Formula & Symmetry & System & experiment & Functional & Remark & Result \\
\hline
ZnSnO$_2$ & #129 & - & - & rev-vdW-DF2 & - & energy of formation -1.32 eV per atom \\
V3Re7 & P3m1 & - & - & r²SCAN & - & volume 14.5 Å³ per atom \\
InGa3Al2N6 & P3m1 & - & - & HSE06+D3(BJ) & - & calculated smallest direct gap 2.017 eV \\
rocksalt NbC & - & at 1.5 GPa & NbC (Fm-3m) at ambient pressure: zone-centre TO phonon 17 THz (zone-centre optical mode, TO and LO not distinguished) & GGA-PBEsol & without LO-TO splitting & top optical phonon 550 cm⁻¹ \\
GdYO3 & P3m1 & - & - & GGA-PBE & - & volume 14.1 Å³ per atom \\
Mg$_3$Cd$_3$SeTe$_5$ & #156 & +4.5% shear strain between [11-20] and [1-100] & - & GGA-PBE & - & mean electron mass 0.12 electron masses \\
SrPbRu$_2$O$_6$ & #121 & +1% biaxial strain in the (110) plane & - & GGA-PBEsol & - & density of states within about 0.2 eV of the Fermi level 0.547 states/eV per atom; spin polarisation near the Fermi level -24.91 %; largest spin moment on one atom 0.829 μB; energy relative to the unstrained cell 2.275 meV/atom; mean in-plane stress, positive in tension 3.230 GPa \\
Pb$_3$Ge$_{13}$ & #156 & - & - & GGA-PBE & - & lowest optical phonon at the zone centre (negative if imaginary) 19.82 cm⁻¹ \\
Mn$_2$Fe$_4$HgGe & #166 & - & - & LDA & not the ground state; doubtful & volume 11.5 Å³ per atom \\
InGaAlP3 & Imm2 & - & - & GFN1-xTB (tight binding) & - & bulk modulus 72 GPa \\
CrBr$_3$ & #148 & - & saturation moment per atom 0.75 μB (BiI3 type, saturation magnetization, easy axis c) & GGA-PBE & - & net moment 0.75 μB per atom \\
SnGeSi$_4$N$_8$ & #6 & -1.5% biaxial strain in the (001) plane & - & GFN1-xTB (tight binding) & doubtful & hole mass (harmonic mean over directions) 2.081 m_e \\
ZrN & #194 & started as wurtzite & ZrN (cubic, Fm-3m): density 7.09 g/cm³ (298 K) & GGA-PBEsol & - & density 6.307 g/cm³; mean distance to the nearest neighbour 2.165 Å; lattice constant a 3.750 Å; lattice constant c 4.551 Å; shortest distance from Zr to another atom 2.165 Å \\
ordered K$_{0.5}$Na$_{0.5}$Cl & #164 & -0.75% biaxial strain in the (0001) plane & - & GGA-PBE & - & hole mass (harmonic mean over directions) 1.496 m_e; energy relative to the unstrained cell 0.597 meV/atom; mean in-plane stress, positive in tension -0.310 GPa \\
ilmenite-type ZnGeO3 & R-3 & - & - & rigid-ion Morse (force field) & without LO-TO splitting & top optical phonon 866 cm⁻¹ \\
LaYV$_2$O$_8$ & #119 & - & - & HSE06 & - & calculated band gap 4.50 eV \\
ScYAl$_2$O$_6$ & #164 & at 10 GPa & - & HSE06 & - & calculated smallest direct gap 6.154 eV \\
Bi$_2$Te$_2$Se & - & two-dimensional (2D) nanosheet & - & HSE06 & - & calculated smallest direct gap 1.722 eV \\
Ca$_2$PbSn$_5$ & #47 & - & - & PET-MAD-S 1.6 (machine-learned potential) & - & shear modulus (Hill average) 14.94 GPa; Young's modulus (Hill average) 40.27 GPa; Poisson's ratio (Hill average) 0.348; longitudinal speed of sound in a polycrystal 3.083 km/s; transverse speed of sound in a polycrystal 1.489 km/s; elastic Debye temperature 165.8 K \\
Zn$_2$As$_2$O$_7$ & #12 & - & - & GGA-PBEsol & - & calculated band gap 2.02 eV \\
ZrMoS5 & Pm & at 2 GPa & - & SevenNet-l3i5 (machine-learned potential) & doubtful: it relaxed to a cell whose proportions differ from the given one's by over 8% & volume 22.5 Å³ per atom \\
KLuSTe & #160 & - & - & GGA-PBE & - & energy of formation -1.57 eV per atom \\
ZB InP & - & +1.2% shear strain between [110] and [001] & - & r²SCAN & - & lowest optical phonon at the zone centre (negative if imaginary) 294.7 cm⁻¹ \\
LaNaTi$_2$O$_6$ & #123 & - & - & MACE-MPA-0 (machine-learned potential) & - & shear modulus (Hill average) 95.52 GPa; Young's modulus (Hill average) 245.3 GPa; elastic constant C11 330.7 GPa; elastic constant C12 100.6 GPa; elastic constant C13 130.3 GPa; elastic constant C33 319.3 GPa \\